DFT results

| formula | theory | remark | distance to the nearest Cu atom (at its lowest site) [Å] | height above the clean surface's outermost atom (at its lowest site) [Å] | Bader charge (at its lowest site) [e] | magnitude of its Hirshfeld spin moment (at its lowest site) [μB] |
|---|---|---|---|---|---|---|
| single W adatom on the Cu(111) surface whose outermost layer is one-quarter Ti | r2SCAN+rVV10 | the adatom is metastable, as it's lower once it enters or rearranges the surface; the added element's arrangement is assumed | 2.26 | 1.40 | -0.33 | 0.02 |